Simulation summary

GaS, free-standing 2D crystal; DFT (PBEsol); ionization potential: 6.36 eV
Al4TeSeS2, sheet; B3LYP+D3(BJ)-ATM (remark: doubtful); ionization potential: 6.07 eV
CdZnF4, sheet, +2.4% uniaxial strain along a shortest lattice vector; LAK; ionization potential: 9.14 eV
S2Zr, free-standing 2D crystal, uniaxial Δa/a0 = +4% at fixed transverse dimensions, with a the shortest lattice vector; hybrid DFT (HSE06); ionization potential: 7.07 eV
Cl6CrV, free-standing 2D crystal, in-plane uniaxial ε = +1%, ⊥ shortest lattice translation; DFT (r2SCAN); ionization potential: 6.59 eV
ZrSSe, sheet; RPBE; ionization potential: 5.89 eV
ordered Sb2S1.5Se1.5, free-standing 2D crystal, biaxial in-plane strain ε = +2%; DFT (PBEsol) (remark: doubtful); ionization potential: 5.42 eV
Bi3Br3Pt4Tl2, free-standing 2D crystal; vdW-DF-cx (remark: doubtful); ionization potential: 5.13 eV
SSe3Te2Zr3, free-standing 2D crystal; DFT (r2SCAN); ionization potential: 5.23 eV
ordered SnS1.8Se0.2, free-standing 2D crystal; DFT (PBE) (remark: doubtful); ionization potential: 6.38 eV
PtS2Se2Zr, free-standing 2D crystal, biaxial in-plane strain ε = -0.75%; HSE06@PBE (remark: doubtful); ionization potential: 5.77 eV
CdF2, free-standing 2D crystal; DFT (PBE); ionization potential: 8.77 eV
AsBiSe2Te, free-standing 2D crystal, biaxial in-plane strain ε = -1%; HSE03 (remark: doubtful); ionization potential: 6.04 eV
ordered GeS0.5Se0.5, free-standing 2D crystal; DFT (PBEsol); ionization potential: 4.38 eV
Sb2SeTe2, sheet, +2.25% biaxial strain in its plane; DFT (r2SCAN) (remark: doubtful); ionization potential: 5.75 eV
La2MnSe2Te2, free-standing 2D crystal; hybrid DFT (HSE06); ionization potential: 6.58 eV
HfSe2, free-standing 2D crystal, lattice parameters set to HfS2 values; DFT (r2SCAN); ionization potential: 5.53 eV
GaTe, free-standing 2D crystal, biaxial in-plane strain ε = +1%; r²SCAN+rVV10; ionization potential: 5.50 eV
MoS2, sheet; WC; ionization potential: 5.96 eV
SSeW, free-standing 2D crystal; DFT-LDA; ionization potential: 5.61 eV
BiGeS4Sb, free-standing 2D crystal; HSE06@PBE (remark: doubtful); ionization potential: 5.97 eV
Ti2S3Se, sheet; hybrid DFT (HSE06); ionization potential: 6.71 eV
GeS2, free-standing 2D crystal, biaxial in-plane strain ε = +1.6%; DFT (PBE); ionization potential: 5.80 eV
Ga5InSeTe5, free-standing 2D crystal, biaxial in-plane strain ε = +0.75%; DFT (PBE) (remark: doubtful); ionization potential: 5.31 eV